DFT results

A (10-10) slab of strontium oxide (SrO) [P6_3/mmc] was studied in DFT-r2SCAN (remark: on (10−10), C next to Sr, H to O), where its energy of CH4's fragments side by side in r2SCAN equals -0.01 eV.

Within DFT-r2SCAN, a (100) slab of lutetium iridium boride (LuIr4B4) [P4_2/n] (remark: on (100), nearest to Ir and Lu) is found to have an energy of CH4's fragments side by side in r2SCAN of 0.15 eV.